an extra Sn atom in amorphous WN, relaxed from the largest voids, mean over sites | r²SCAN (remark: not checked against measurements; a learned potential made the glass; the glass settled further at some sites) | formation energy with μ_Sn = E(bulk Sn) 1.91 eV
Pt atom dissolved interstitially in amorphous Ta36Si14N50, relaxation started from the biggest holes in the network, averaged over sites | r²SCAN (remark: a learned potential made the glass) | QB(Pt), relaxed site -0.74 e | Bader atomic volume of Pt in the relaxed resting position 20.4 Å^3 | μ(Pt) at the equilibrium site 0.0 μB | nearest-neighbor distance of Pt in the relaxed structure 2.09 angstrom